{"formula": "AuNb₃", "sg": "Pm-3n", "xc": "DFT (LDA)", "density of states within about 0.4 eV of the Fermi level [states/eV per atom]": 1.182}
{"formula": "Nb₃S₄", "sg": "P6₃/m", "xc": "OFR2", "density of states within about 0.4 eV of the Fermi level [states/eV per atom]": 0.442}
{"formula": "Sc4CP2", "sg": "Pbam", "xc": "SCAN+rVV10", "density of states within about 0.4 eV of the Fermi level [states/eV per atom]": 0.611}
{"formula": "ordered YCuGe₀.₅Sn₀.₅", "sg": "P3m1", "case": "v_Sn×, calculated in a cell of 24 atoms", "xc": "hybrid DFT (HSE06)", "density of states within about 0.4 eV of the Fermi level [states/eV per atom]": 0.289}
{"formula": "B1 CdTe", "experiment": "CdTe (F-43m): shear modulus 14.2 GPa; CdTe (zincblende, F-43m): Young's modulus 37 GPa", "xc": "DFT (r2SCAN)", "density of states within about 0.4 eV of the Fermi level [states/eV per atom]": 0.460, "shear modulus (Hill average) [GPa]": 22.49, "Young's modulus (Hill average) [GPa]": 59.24, "elastic constant C11 [GPa]": 91.45, "elastic constant C12 [GPa]": 35.17, "elastic constant C44 [GPa]": 19.36}
{"formula": "Cu₄Sc₃Ge₄", "sg": "C2/m", "case": "Mn_Sc (6-fold site), substitution level 1/9", "xc": "DFT (r2SCAN)", "density of states within about 0.4 eV of the Fermi level [states/eV per atom]": 0.251, "spin polarisation near the Fermi level [%]": 6.18, "net spin moment of the cell [μB]": 3.816, "largest spin moment on one atom [μB]": 4.205}
{"formula": "ScLaC", "sg": "Pmmn", "case": "Sr_La, substitution level 1/12", "xc": "DFT-PBEsol", "density of states within about 0.4 eV of the Fermi level [states/eV per atom]": 0.926}
{"formula": "CuCo₈Sc₃", "sg": "Cm", "case": "Fe_Co (site 2 of 4), substitution level 1/24", "xc": "DFT (r2SCAN)", "density of states within about 0.4 eV of the Fermi level [states/eV per atom]": 0.797, "spin polarisation near the Fermi level [%]": -55.34, "net spin moment of the cell [μB]": 32.48, "largest spin moment on one atom [μB]": 2.706}
{"formula": "Pd5InGe", "sg": "P4/mmm", "case": "Cu substituting for Pd (12-fold site), 1 in 20", "xc": "optPBE-vdW", "density of states within about 0.4 eV of the Fermi level [states/eV per atom]": 0.299}
{"formula": "In₂AuPt₂La₃Mg", "sg": "Amm2", "case": "Hg_In, substitution level 1/8", "xc": "r2SCAN+D3(BJ)-ATM", "density of states within about 0.4 eV of the Fermi level [states/eV per atom]": 0.611}
{"formula": "omega-Ti", "case": "Sc_Ti (14-fold site), substitution level 1/36", "xc": "HSE03", "density of states within about 0.4 eV of the Fermi level [states/eV per atom]": 0.702}
{"formula": "NiAl₁₇Fe₆Zr₁₂", "sg": "C2", "xc": "DFT-PBEsol", "remark": "not the ground state; doubtful", "density of states within about 0.4 eV of the Fermi level [states/eV per atom]": 0.885}
{"formula": "Ca₆As₃O₂", "sg": "Fmmm", "xc": "DFT-PBEsol", "density of states within about 0.4 eV of the Fermi level [states/eV per atom]": 0.503}
{"formula": "Sn₂CGe", "sg": "Pmc2₁", "xc": "DFT (LDA)", "density of states within about 0.4 eV of the Fermi level [states/eV per atom]": 0.117}
{"formula": "Al₆AgCa", "sg": "P4/mmm", "case": "Ag_Ca×, calculated in a cell of 32 atoms", "xc": "DFT (LDA)", "density of states within about 0.4 eV of the Fermi level [states/eV per atom]": 0.317}
{"formula": "Zr₄PN₂", "sg": "Cmcm", "case": "Heᵢ×, calculated in a cell of 28 atoms", "xc": "HISS", "density of states within about 0.4 eV of the Fermi level [states/eV per atom]": 0.332}
{"formula": "Ti3Ta2NbRu6", "sg": "I4mm", "case": "neutral Ta-on-Ti antisite (site 2 of 3), 24-atom cell", "xc": "DFT-PBEsol", "density of states within about 0.4 eV of the Fermi level [states/eV per atom]": 1.158}
{"formula": "delafossite CoPdO₂", "case": "Lu_Pd, substitution level 1/7", "xc": "DFT (r2SCAN)", "density of states within about 0.4 eV of the Fermi level [states/eV per atom]": 0.214}
{"formula": "SrAgAl6", "sg": "P4/mmm", "case": "Zn substituting for Ag, 1 in 4", "xc": "HSE03+SOC", "density of states within about 0.4 eV of the Fermi level [states/eV per atom]": 0.243}
{"formula": "Cr₂WTiN₂", "sg": "P4mm", "case": "S_N (next to 1 Cr, 1 Ti and 4 W), substitution level 1/8", "xc": "DFT (r2SCAN)", "density of states within about 0.4 eV of the Fermi level [states/eV per atom]": 0.466}
{"formula": "Al₆Fe", "sg": "Cmcm", "case": "Ni_Al (site 3 of 3), substitution level 1/24", "xc": "TM", "density of states within about 0.4 eV of the Fermi level [states/eV per atom]": 0.328}
{"formula": "ZrLaBa₂O₆", "sg": "C2/m", "xc": "DFT-PBEsol", "density of states within about 0.4 eV of the Fermi level [states/eV per atom]": 0.846}
{"formula": "B2 FeCo", "sg": "Pm-3m", "case": "substitutional vanadium impurity at the cobalt site, substitution level 1/16", "xc": "optPBE-vdW", "remark": "doubtful", "density of states within about 0.4 eV of the Fermi level [states/eV per atom]": 0.991, "spin polarisation near the Fermi level [%]": -60.54, "net spin moment of the cell [μB]": 64.97, "largest spin moment on one atom [μB]": 2.619}
{"formula": "AgZr₂S₄", "sg": "I4₁/amd", "case": "Ta_Zr, substitution level 1/8", "xc": "DFT-PBEsol", "density of states within about 0.4 eV of the Fermi level [states/eV per atom]": 0.358}
{"formula": "CoTiGe₂", "sg": "P4/nmm", "case": "v_Ge× (4-fold site), calculated in a cell of 32 atoms", "xc": "vdW-DF2", "density of states within about 0.4 eV of the Fermi level [states/eV per atom]": 0.685}
{"formula": "SnCuPd₂", "sg": "P4/mmm", "case": "Pd_Sn×, calculated in a cell of 32 atoms", "xc": "r2SCAN+SOC", "density of states within about 0.4 eV of the Fermi level [states/eV per atom]": 0.326}
{"formula": "Zr4AlC2Sb", "sg": "P-6m2", "case": "neutral C vacancy, 32-atom cell", "xc": "DFT (r2SCAN)", "density of states within about 0.4 eV of the Fermi level [states/eV per atom]": 0.451}
{"formula": "In₄Ir₄Ba₃", "sg": "I-42m", "xc": "DFT (r2SCAN)", "density of states within about 0.4 eV of the Fermi level [states/eV per atom]": 0.676}
{"formula": "RhTiAs", "sg": "Pnma", "case": "Hf_Ti, substitution level 1/8", "xc": "WC", "remark": "doubtful: the average over energy may be far from the value at the Fermi level itself, and can even change the other way", "density of states within about 0.4 eV of the Fermi level [states/eV per atom]": 0.459}
{"formula": "Ru₆CaP₄", "sg": "P-6m2", "xc": "optB86b-vdW", "density of states within about 0.4 eV of the Fermi level [states/eV per atom]": 0.597}
{"formula": "La4CoCl5", "sg": "C2/m", "xc": "DFT-PBEsol", "density of states within about 0.4 eV of the Fermi level [states/eV per atom]": 0.599}
{"formula": "Au₂Ti", "sg": "I4/mmm", "case": "Zn_Au, substitution level 1/18", "xc": "DFT-PBEsol", "density of states within about 0.4 eV of the Fermi level [states/eV per atom]": 0.737, "spin polarisation near the Fermi level [%]": 22.63, "net spin moment of the cell [μB]": 3.407, "largest spin moment on one atom [μB]": 0.327}